DFT results

Formula & Symmetry & Case & Method & Remark & Result \\
\hline
bare (10-10)-oriented β-Si3N4 surface & - & surface N atom (bonded to N and 2 Si; 0.1 Å below the adsorbate-free surface's top heavy atom; one of 2 alike) beside intact adsorbed O3, coverage 0.76 per nm² & PBEsol ΔSCF on r2SCAN+rVV10 geometries & its lab check passed, but had no case like this; a bond of the surface opens; less sure, as electrons probably drifted into a level that the hole pulls down & binding energy E_b of the nitrogen 1s level with respect to the vacuum level of the surface without adsorbates (calibrated to one measured line) 404.17 eV; N 1s binding energy shift relative to the substrate peak 0.51 eV \\
Al–N bond cleavage in AlF2(H2O)-NHAl(OH)2(H2O) (a cluster model of AlN) by HF in aqueous solution & - & 3 further explicit waters, etchant at 1 mol/L, a path on which the metal first binds the new group & B3LYP-D4/C-PCM & this method missed its lab check; the metal has fewer neighbors than in many solids, so may react far more easily than its film; the metal may hold too few waters; ωB97M-V's barriers on metals are below measured ones; forms with a further bridge, which can be much lower, were left out & Gibbs free energy at 25 °C of the upper point relative to the lower point (points taken from the ωB97M-V barrier) 36.6 kJ mol⁻¹ \\
SiH3N(CH3)2* → SiH2N(CH3)2* + H* on I-precovered, Si-terminated TaSi2(10-12) (6.5 I/nm²) & - & 1.53 nm² cell & rev-vdW-DF2 & this method missed its lab check on clean surfaces' barriers; the surface itself rearranges; an adsorbed state may be short-lived; it may split as it lands; the search may have missed a lower arrangement of the layer & energy barrier for the surface reaction from the adsorbed initial state 1.73 eV \\
ruthenium (Ru) & No. 194 & free-standing (10-10) slab, 1.17 nm thick,, 10 atomic layers, both faces Ru-terminated and cut 0.78 Å above the next layer, with 8.7 F atoms/nm² adsorbed in an ordered layer on the top face & r²SCAN & this method missed its lab check on elements' work functions; magnetic here, unlike the bulk, perhaps spuriously & work function Φ averaged over both faces 5.65 eV \\